First-principles data

| compound | symmetry | method | result | experiment |
|---|---|---|---|---|
| Bi3GaSe6 | Cmc21 | r2SCAN+rVV10 shifted to the HSE06 gap | refractive index at 589 nm (along a) 5.10; refractive index at 589 nm (along b) 5.37; refractive index at 589 nm (along c) 4.91 | - |
| Bi2MgVO6 | P21/c | r2SCAN+U shifted to the HSE06 gap | refractive index at 589 nm (at 59° from c) 2.47; refractive index at 589 nm (at 25° from a) 2.59; refractive index at 589 nm (along b) 2.61 | - |
| ordered MnTe0.75Se0.25 | P-6m2 | r2SCAN shifted to the HSE06 gap | refractive index at 589 nm (across c) 4.22; refractive index at 589 nm (along c) 4.05 | - |
| rubidium tetrachloroaurate | C2/c | r2SCAN+rVV10 shifted to the HSE06 gap | refractive index at 589 nm (at 8° from c) 1.93; refractive index at 589 nm (along b) 2.01; refractive index at 589 nm (nearly perpendicular to the bc plane) 2.13 | refractive index = 1.902 (at 589 nm, greatest principal value) |
| HgCd2Se3 | Cc | r2SCAN+rVV10 shifted to the HSE06 gap | refractive index at 589 nm (at 3° from a) 2.81; refractive index at 589 nm (along b) 2.81; refractive index at 589 nm (nearly perpendicular to the ab plane) 2.83 | - |
| Li4NiTaO6 | C2 | r2SCAN+U shifted to the HSE06 gap | refractive index at 589 nm (at 37° from c) 2.11; refractive index at 589 nm (along b) 2.19; refractive index at 589 nm (at 19° from a) 2.40 | - |
| C5H5BrCuN3O2 | P21/c | r2SCAN+rVV10 shifted to the HSE06 gap | refractive index at 589 nm (at 29° from a) 1.74; refractive index at 589 nm (at 30° from c) 2.21; refractive index at 589 nm (along b) 2.30 | - |
| Ag2ScCl5 | Cmcm | r2SCAN+rVV10 shifted to the HSE06 gap | refractive index at 589 nm (along a) 1.88; refractive index at 589 nm (along b) 1.88; refractive index at 589 nm (along c) 1.91 | - |
| BaAg2ZnF8 | P-1 | r2SCAN shifted to the HSE06 gap | refractive index at 589 nm (at 48° from c) 1.56; refractive index at 589 nm (at 49° from c) 1.84; refractive index at 589 nm (at 39° from a) 1.91 | - |
| dinitrogen tetroxide | P-1 | r2SCAN+rVV10 shifted to the HSE06 gap | refractive index at 589 nm (at 46° from a) 1.34; refractive index at 589 nm (at 30° from c) 1.98; refractive index at 589 nm (at 49° from a) 2.08 | - |
| Tl3Y2USe6 | C2/m | r2SCAN+rVV10 shifted to the HSE06 gap | refractive index at 589 nm (at 25° from b) 2.46; refractive index at 589 nm (at 25° from a) 2.49; refractive index at 589 nm (perpendicular to the ab plane) 2.95 | - |
| Rb2CuPdF6 | I4/mmm | r2SCAN shifted to the HSE06 gap | refractive index at 589 nm (across c) 1.89; refractive index at 589 nm (along c) 1.79 | - |